DFT results

Crystal	System	Theory	Remark	Result
the reaction RuCl2(CO)* → RuCl(CO)* + Cl* on Ru(0001)	-	harmonic transition-state theory on r²SCAN+rVV10//rev-vdW-DF2	the same calculation in rev-vdW-DF2 missed its lab check on barriers; the saddle is mainly another motion than the bond's breaking	log10 of the forward rate coefficient in s⁻¹ at 200 °C 13.0; log10 of the forward rate coefficient in s⁻¹ at 300 °C 13.0; log10 of the forward rate coefficient in s⁻¹ at 400 °C 13.0; log10 of the site-normalized backward rate constant in s⁻¹ at unit coverages, 300 °C 6.1
reaction cyclo[C(CH2CH3)CH2CHCHCHCH]* → PhEt* + H* on Mo(110)	PhEt: ethylbenzene	harmonic transition-state theory on optB88-vdW//rev-vdW-DF2	the same calculation in rev-vdW-DF2 missed its lab check on barriers	log10 of the forward rate coefficient in s⁻¹ at 200 °C 12.8; log10 of the forward rate coefficient in s⁻¹ at 300 °C 12.9; log10 of the forward rate coefficient in s⁻¹ at 400 °C 13.0; log10 of the site-normalized backward rate constant in s⁻¹ at unit coverages, 300 °C 3.2
the reaction Nb(CH3)2Cl* → Nb(CH3)2* + Cl* on Si-terminated NbSi2(10-12)	-	harmonic transition-state theory on optB88-vdW//rev-vdW-DF2	the same calculation in rev-vdW-DF2 missed its lab check on barriers; the surface itself rearranges	log10 of the forward rate coefficient in s⁻¹ at 200 °C 6.4; log10 of the forward rate coefficient in s⁻¹ at 300 °C 7.7; log10 of the forward rate coefficient in s⁻¹ at 400 °C 8.6
SiH₂Br₂(ads) → SiHBr₂(ads) + H(ads) on Si-terminated C54-phase TiSi₂(111)	-	harmonic transition-state theory on RPBE//rev-vdW-DF2	no saddle, as the path falls straight to the products; the reactant is unbound in this method, so this means little	log10 of the forward rate coefficient in s⁻¹ at 200 °C 13.0; log10 of the forward rate coefficient in s⁻¹ at 300 °C 13.1; log10 of the forward rate coefficient in s⁻¹ at 400 °C 13.0
the reaction MoN(CO)3* → MoN(CO)2* + CO* on Mo/N-terminated β-Mo2N(001)	-	harmonic transition-state theory on optB88-vdW//rev-vdW-DF2	the same calculation in rev-vdW-DF2 missed its lab check on barriers; no saddle, and the path may rise further	log10 of the forward rate coefficient in s⁻¹ at 200 °C 7.8; log10 of the forward rate coefficient in s⁻¹ at 300 °C 8.6; log10 of the forward rate coefficient in s⁻¹ at 400 °C 9.3; log10 of the site-normalized backward rate constant in s⁻¹ at unit coverages, 300 °C 6.1
N₂(ads) → 2 N(ads) on Rh(111)	-	harmonic transition-state theory on RPBE//rev-vdW-DF2	-	log10 of the forward rate coefficient in s⁻¹ at 200 °C -14.7; log10 of the forward rate coefficient in s⁻¹ at 300 °C -10.0; log10 of the forward rate coefficient in s⁻¹ at 400 °C -6.7; log10 of the site-normalized backward rate constant in s⁻¹ at unit coverages, 300 °C -7.5; log10 of the probability of reaction per surface impingement from the gas at 300 °C -23.9
splitting of Al(C₂H₅)₂* into Al(C₂H₅)* + C₂H₅* on the mixed aluminum/rhodium-terminated RhAl(110) surface	-	harmonic transition-state theory on r²SCAN+rVV10//rev-vdW-DF2	the same calculation in rev-vdW-DF2 missed its lab check on barriers	log10 of the forward rate coefficient in s⁻¹ at 200 °C 10.9; log10 of the forward rate coefficient in s⁻¹ at 300 °C 11.2; log10 of the forward rate coefficient in s⁻¹ at 400 °C 11.5; log10 of the site-normalized backward rate constant in s⁻¹ at unit coverages, 300 °C 9.1
Al(N(CH₃)₂)2(C5H5)* → Al(N(CH₃)₂)(C5H5)* + N(CH₃)₂* on IrAl(110) (Al/Ir termination)	-	harmonic transition-state theory on rev-vdW-DF2	this method missed its lab check on barriers	log10 of the forward rate coefficient in s⁻¹ at 200 °C 1.8; log10 of the forward rate coefficient in s⁻¹ at 300 °C 3.8; log10 of the forward rate coefficient in s⁻¹ at 400 °C 5.2; log10 of the site-normalized backward rate constant in s⁻¹ at unit coverages, 300 °C 3.5; log10 of the probability of reaction per surface impingement from the gas at 300 °C 0.0